* La₄ZrSi₂O₁₂ [R3̄], biaxially strained by -1.6% in the (0001) plane: r²SCAN cell parameter a 5.333 Å, c-axis length 26.83 Å, calculated density 6.747 g/cc, ⟨dNN⟩ 1.949 Å, distance from silicon to the closest atom in its first coordination shell 1.744 Å, longest Si bond length in the first coordination shell 1.851 Å
* Ag [Im-3m]: LDA calculated density 11.10 g/cc, ⟨dNN⟩ 2.758 Å, cell parameter a 3.184 Å, d_min(Ag–any atom) 2.758 Å [measured: Ag (Fm-3m): density 10.5 g/cm³ (pure)]
* sodium zinc oxide (Na₂Zn₂O₃) [P4₃2₁2], biaxially strained by +2% in the (100) plane: LDA orientationally averaged effective hole mass (harmonic average) 0.774 mₑ
* Mn₂Fe₃Ni₃ intermetallic [Pmm2]: PET-OMat-S (machine-learned potential) polycrystalline shear modulus in the Voigt-Reuss-Hill approximation 85.24 GPa, Young's modulus (Voigt–Reuss–Hill average) 199.9 GPa, polycrystalline Poisson's ratio ν (Hill average) 0.172, polycrystalline P-wave velocity 5.033 km s⁻¹, transverse sound velocity vt of the polycrystalline aggregate 3.167 km s⁻¹, Debye temperature from elastic constants 465.6 K
* La₄O₃S₃ [P2/m]: GGA-PBEsol orientationally averaged effective hole mass (harmonic average) 0.611 mₑ
* elpasolite Cs₂NaLuCl₆: PBE0@PBE theoretical direct gap Eg,dir 7.404 eV
* copper aluminum chromium sulfide (CuAlCr₄S₈) [F4̄3m], biaxially strained by +2% in the (111) plane: rSCAN net magnetic moment μ 0.86 Bohr magnetons per atom
* Ca₃Al intermetallic [Fm3̄m]: GGA-PBEsol volume 30.1 A^3/atom
* HfZrN2 [P-6m2], +3.6% uniaxial strain along [0001], other dimensions held: GGA-PBE (remark: doubtful) ⟨vF⟩ 5.418 10⁵ m/s
* hafnium platinum silicide (Hf₃PtSi₄) [Pm]: GGA-PBEsol volume 16.4 A^3/atom
* TiN (titanium mononitride), uniaxially strained by +1.5% along [001]: r²SCAN electronic density of states near the Fermi level (within about 0.2 eV) 0.417 states/eV per atom, ⟨vF⟩ 7.159 10⁵ m/s, E_strain 3.019 meV atom⁻¹, uniaxial stress (+ tensile, − compressive) 7.344 GPa
* half-Heusler NiMnSb [F-43m]: GGA-PBE net magnetic moment μ 1.33 Bohr magnetons per atom [measured: saturation moment per atom 1.3 μB (half-Heusler, approximate value)]
* ordered Zr₀.₅Hf₀.₅Mo₂N₃ [P3̄m1]: GGA-PBEsol cell parameter a 2.893 Å, c-axis length 17.23 Å, calculated density 9.805 g/cc, ⟨dNN⟩ 2.183 Å, distance from hafnium to the closest atom in its first coordination shell 2.244 Å, longest Hf bond length in the first coordination shell 2.244 Å
* M'-lutetium tantalate [P2/c], uniaxially strained by +2% along [010]: HSE06@PBE theoretical direct gap Eg,dir 6.404 eV
* ruthenium niobium nitride (Ru₂NbN₂) [R3m]: r²SCAN (remark: doubtful: the cell's symmetry or starting geometry may have kept it from a lower structure) electronic density of states near the Fermi level (within about 0.2 eV) 0.594 states/eV per atom
* tungsten titanium silicide (WTiSi₂) [P6̄m2]: PW91 formation energy from the elements -0.25 eV atom⁻¹